DFT results

formula & space group & functional & remark & result \\
\hline
VCoNi & Cmcm, No. 63 & DFT (r2SCAN) & - & mean spins with what they induce (Co) 1.11 μB \\
Sr$_{2}$Mn(BO$_{3}$)$_{2}$ & C2/m, No. 12 & r²SCAN+U & - & mean spins with what they induce (Mn) 5 μB \\
Zr2TiSn & P4/mmm & DFT (r2SCAN) & With all its spins parallel, the crystal lies 36 meV per spin above this order in r2SCAN, which is far less than in the model. So its spins don't follow the model, and none of these values can be relied on & mean spins with what they induce (Ti) 2.24 μB \\
CoInTiSe$_{3}$ & P2$_{1}$/m, No. 11 & DFT (r2SCAN) & - & mean spins with what they induce (Co) 1.78 μB \\
Na$_{2}$ScMoO$_{4}$ & P2/m, No. 10 & DFT (r2SCAN) & - & mean spins with what they induce (Mo) 2.78 μB \\
6H-perovskite Ba$_{3}$TiIr$_{2}$O$_{9}$ & - & DFT (r2SCAN) & - & mean spins with what they induce (Ir) 0.99 μB \\
MgTaF$_{6}$ & P$\bar{1}$, No. 2 & DFT (r2SCAN) & - & mean spins with what they induce (Ta) 1 μB \\
NiRhNbO$_{6}$ & P4$_{2}$nm, No. 102 & DFT (r2SCAN) & - & mean spins with what they induce (Ni) 1.73 μB; mean spins with what they induce (Rh) 1.49 μB \\
PbCdCoO4 & Imma & r²SCAN+U & - & mean spins with what they induce (Co) 3 μB \\
CaSmCuO3Cl & P4/nmm & DFT (r2SCAN) & - & mean spins with what they induce (Cu) 0.62 μB \\
WMnP & Pnma, No. 62 & DFT (r2SCAN) & - & mean spins with what they induce (Mn) 2 μB \\
SrLaZn$_{2}$ & P4/mmm, No. 123 & DFT (r2SCAN) & - & mean spins with what they induce (La) 0.28 μB \\